First-principles data

Compound	Space group	Case	Theory	Remark	Result
trigonal V2PdAuS4	P-3m1	vanadium-site Ta, 1-in-8 replacement	HSE06 hybrid DFT	-	density of states within about 0.4 eV of the Fermi energy 0.238 states/eV per atom
triclinic Ta2Mo9	P-1	-	HSE06 hybrid DFT	-	calculated bandgap 0.00 eV
cubic Cu7BiO12	Im-3	neutral missing Cu atom (4-fold site), 40-site supercell	HSE06 hybrid DFT	-	density of states within about 0.4 eV of the Fermi energy 0.253 states/eV per atom
orthorhombic MoNiB2	Pnma	-	DFT (PBEsol)	-	Debye temperature Θ_D from the average sound velocity 711.4 K
tetragonal Co2PtSi2 (1 0 0) surface	P4/mbm	slab thickness = 16.5 Å	r2SCAN meta-GGA	doubtful: a missing or small moment may come from starting with too little spin, or none	surface energy 2.11 J/m^2
trigonal InAlNSb (11-20) surface	P3m1	slab thickness = 5.8 Å	HSE06 hybrid DFT	-	calculated E_g^dir 0.784 eV
triclinic TaNb5As2P4	P1	Ta-site W, 1-in-4 replacement	TM	doubtful: it includes the strain energy of another functional's geometry	substitution energy 1.06 eV
monoclinic Au9Sn (1 0 0) surface	C2/m	slab thickness = 9.3 Å	DFT-LDA	doubtful	density of states within about 0.2 eV of the Fermi energy 0.268 states/eV per atom